At the ωB97X-D3(BJ) level, the product complex of the gas-phase ligand exchange Cu(iPr-amd) + TiCl4 → CuCl + Ti(iPr-amd)Cl3 (singlet; iPr-amd: N,N'-diisopropylacetamidinate) shows a Cu–N distance (bond broken in the reaction) of 3.00 Å, a Cu–N Mayer BO (bond cleaved in the reaction) of 0.00, a Ti–Cl distance (bond broken in the reaction) of 4.06 Å, a Ti–Cl Mayer BO (bond cleaved in the reaction) of 0.03, a r(Cu–Cl) for the bond made in the reaction of 2.11 Å and a Mayer bond order of the new Cu–Cl bond made by the reaction of 0.86.
At the ωB97X-D3(BJ) level, the transition state of the gas-phase protolysis Cu(iPr-amd) + HN(CH3)2 → Cu(N(CH3)2) + HiPr-amd (singlet path; HiPr-amd: N,N'-diisopropylacetamidine, iPr-amd: N,N'-diisopropylacetamidinate) shows a r(Cu–N) for the bond being broken of 1.92 Å, a MBO of the breaking Cu–N bond of 0.58, a r(H–N) for the bond being broken of 1.37 Å, a MBO of the breaking H–N bond of 0.49, a r_Cu–N (forming bond) of 1.93 Å and a Cu–N Mayer bond order (forming bond) of 0.61.
According to ωB97X-D3(BJ), the gas-phase protolysis Cu(iPr-amd) + (CH3)2NNH2 → Cu(CH3N(CH3)NH) + HiPr-amd (HiPr-amd: N,N'-diisopropylacetamidine, iPr-amd: N,N'-diisopropylacetamidinate) has a Cu-N distance (new bond, first product) of 1.88 Å, a BO_Mayer(Cu–N) of the new bond in product 1 of 1.05, a partial atomic charge (Hirshfeld) on Cu in product 1 of 0.27 e, a distance between the newly bonded H and N atoms in the second product of 1.01 Å and a Mayer bond order of the new H-N bond in the second product of 0.98.